First-principles data

## the gas-phase reaction Zr(N(CH3)2)4 + SiH3NHSiH3 → Zr(N(SiH3)2)(N(CH3)2)3 + HN(CH3)2, second reactant: a molecular model of an imide bridge; surface modeled: silicon nitride
transition-state theory with Eckart tunneling on PBE0-D3(BJ)//ωB97X-D3(BJ) results
remark: not checked against measurements; overstated, as the saddle lies below the reactants
log₁₀ of the rate coefficient in cm³ molecule⁻¹ s⁻¹ at 100 °C in the high-pressure limit: -15.1
log₁₀ of the rate coefficient in cm³ molecule⁻¹ s⁻¹ at 200 °C in the high-pressure limit: -15.3
log₁₀ of the rate coefficient in cm³ molecule⁻¹ s⁻¹ at 300 °C in the high-pressure limit: -15.4
log₁₀ of the rate coefficient in cm³ molecule⁻¹ s⁻¹ at 400 °C in the high-pressure limit: -15.4